With BLYP, we obtain for Bi_Sn (site 2 of 4) in Sn₈InCuAu₆ (P-3m1) (1/24 substitution) (remark: doubtful: it includes the strain energy of another functional's geometry) an energy of substitution of 0.13 eV.
Calculations on Ta substituting for W in WMoS2Se2 (Pmn21) (1 in 4) with mBEEF (remark: doubtful: it includes the strain energy of another functional's geometry) yield an energy of substitution of -0.66 eV.
Calculations on Mg_Ga (site 1 of 2) in GaB₂P₃ (P3m1) (1/8 substitution) with vdW-DF3-opt1 (remark: doubtful: it includes the strain energy of another functional's geometry) yield an energy of substitution of -0.09 eV.
With LDA, we obtain for Si substituting for N in Ga4NP2As (Cm) (1 in 4) (remark: doubtful: it includes the strain energy of another functional's geometry) an energy of substitution of 1.39 eV.
With r2SCAN, we obtain for Sb_As in Ca₃AsClBr₂ (P4/mmm) (1/4 substitution) an energy of substitution of 0.80 eV.
Calculations on Y_Bi in Bi₂O₂Te (I4/mmm) (1/10 substitution) with HSE06 yield an energy of substitution of -5.82 eV.
Calculations on Cl substituting for S (site 2 of 3) in Mg2Cd2S3Se (P3m1) (1 in 12) with LDA yield an energy of substitution of 1.13 eV.
With PBEsol, we obtain for S_O (site 2 of 3) in Mo₂Ag₆O₇F₃Cl (P3m1) (1/14 substitution) an energy of substitution of 1.64 eV.
With r2SCAN, we obtain for Zn_Si (4-fold site) in NiCoMo₂Si₂ (R3m) (1/8 substitution) an energy of substitution of 0.55 eV.
Calculations on Cl substituting for O (site 3 of 3) in Ru2O5 (C2/c) (1 in 20) with mBEEF (remark: doubtful: it includes the strain energy of another functional's geometry) yield an energy of substitution of 2.50 eV.
Calculations on Te_Sn in LN-type SnZnO₃ (1/8 substitution) with PBEsol yield an energy of substitution of 2.69 eV.
Calculations on Fe_Ir in BiGaIr₂Nb₂ (Fdd2) (1/8 substitution) with r2SCAN yield an energy of substitution of 2.00 eV.
With PBEsol, we obtain for Hf_Mg in zinc-blende MgSe (1/27 substitution) an energy of substitution of 3.04 eV.
Calculations on Sb_W in Al₁₂W (Im-3) (1/4 substitution) with HSE06 (remark: doubtful) yield an energy of substitution of 3.38 eV.
Calculations on Zr_W (site 1 of 2) in CoRu₅W₂ (Amm2) (1/8 substitution) with LDA (remark: doubtful: it includes the strain energy of another functional's geometry) yield an energy of substitution of 0.08 eV.
With PET-OMat-S (machine-learned potential), we obtain for Cd_In in InAgLaMg (F-43m) (1/8 substitution) an energy of substitution of 0.26 eV.
With HSE06, we obtain for Nb_Ge in rutile GeO₂ (1/16 substitution) (remark: doubtful: it includes the strain energy of another functional's geometry) an energy of substitution of -2.09 eV.
With rVV10, we obtain for Cl substituting for S (1-fold site) in PbN2S2 (P212121) (1 in 16) an energy of substitution of 0.94 eV.
Calculations on Ag substituting for Au (next to 4 Al and 9 Au) in Au7Al5 (C2/m) (1 in 21) with MS-B86bl (remark: doubtful: it includes the strain energy of another functional's geometry) yield an energy of substitution of 0.17 eV.
Calculations on Mn_Si in FeSi-type CoSi (1/16 substitution) with vdW-DF2 (remark: doubtful: it includes the strain energy of another functional's geometry) yield an energy of substitution of 0.45 eV.
Calculations on As_P (next to 2 Al, 1 Ga and 1 P) in AlGaP₂ (C2/m) (1/16 substitution) with HSE06 (remark: doubtful: it includes the strain energy of another functional's geometry) yield an energy of substitution of 0.20 eV.
Calculations on Cl_N in w-BN (1/36 substitution) with SevenNet-l3i5+D3(BJ) (machine-learned potential) yield an energy of substitution of 4.58 eV.
With r2SCAN, we obtain for As_Ge (site 1 of 3) in Ni₃PdSr₂Ge₄ (C222) (1/12 substitution) an energy of substitution of -0.48 eV.
With r2SCAN, we obtain for As_Si in Pt₆Ca₂Si₃ (P31m) (1/9 substitution) an energy of substitution of 0.64 eV.
Calculations on Pd substituting for Ir (6-fold site) in Ir3Ni5Si8 (Cm) (1 in 6) with PBEsol yield an energy of substitution of 0.45 eV.
Calculations on Mo_Ti (site 1 of 3) in Cu₃CoTi₄ (P4mm) (1/16 substitution) with vdW-DF-cx (remark: doubtful: it includes the strain energy of another functional's geometry) yield an energy of substitution of 0.24 eV.
Calculations on Mn substituting for Cu in HfPt6Cu (P4/mmm) (1 in 4) with r2SCAN yield an energy of substitution of -1.49 eV.
Calculations on Sb_Sn (next to 4 S and 2 Se) in SnZrS₃Se (C2/m) (1/4 substitution) with PBEsol yield an energy of substitution of 0.44 eV.
With r2SCAN, we obtain for Ga_Zn in Zn₂RbBO₃Br₂ (R32) (1/8 substitution) an energy of substitution of 1.56 eV.
Calculations on Ni_Pt in Ga₂AuPtLa (Cmme) (1/6 substitution) with PBEsol yield an energy of substitution of 1.07 eV.
With r2SCAN+SOC, we obtain for Pb_In (site 1 of 2) in In₂BaO₄ (P2₁/m) (1/8 substitution) an energy of substitution of 2.83 eV.
Calculations on Cu_Ga in TlSe-type GaInTe₂ (1/8 substitution) with LDA yield an energy of substitution of 1.25 eV.